Simulation summary

Task: estimate the HSE06 on r2SCAN+rVV10 geometries result for Ge:Hf0.5Zr0.5O2 in the antipolar Pbca phase, 6.25 cation% Ge (epitaxially strained to the (001) plane of the polar phase at 0% biaxial strain, in its own lowest-energy orientation, single Hf15Zr15Ge2O64 SQS) (remark: not checked against measurements).
Answer: calculated band gap (counting any defect levels) 5.08 eV